DFT results

When trigonal Na2ZrF6 [P-31m] is calculated with r2SCAN meta-GGA, the high-frequency relative permittivity is 2.03, the minimum optical vibrational frequency is 84 cm-1, the highest zone-centre vibrational frequency including the LO shift is 596 cm-1 and the reciprocal effective permittivity for polarons (1/ε∞ − 1/ε0) is 0.321.

We ran r2SCAN meta-GGA on monoclinic K2Ti2O5 [C2/m] and found that its high-frequency relative permittivity is 3.35, its minimum optical vibrational frequency is -4 cm-1, its highest zone-centre vibrational frequency including the LO shift is 937 cm-1, its highest principal index of refraction is 1.88 and its largest principal value of Z*(Ti) is 4.72 e.

When tetragonal LaTa2O5N [P4/mmm] is calculated with r2SCAN meta-GGA, the high-frequency relative permittivity is 5.81, the minimum optical vibrational frequency is -71 cm-1, the highest zone-centre vibrational frequency including the LO shift is 956 cm-1, the highest principal index of refraction is 2.49 and the largest principal value of Z*(Ta) is 9.91 e.

When huanzalaite (MgWO4) is calculated with r2SCAN meta-GGA, the high-frequency relative permittivity is 4.10, the min. optical phonon freq. (Γ point) is 98 cm-1, the highest zone-centre vibrational frequency including the LO shift is 924 cm-1 and the average frequency of the IR-active modes is 303 cm-1.